crystal; space group; case; theory; remark; result
triclinic Rh2CrSe4; P-1, triclinic; neutral Rh vacancy defect, 28-atom simulation cell, with respect to the elemental phases; r2SCAN+rVV10; doubtful: it includes the strain energy of another functional's geometry; defect formation enthalpy ΔHf 0.62 eV
tetragonal Ni2Ru4Lu3Y3; I4/mmm, tetragonal; -; r2SCAN; -; average volume per atom 18.7 A^3/atom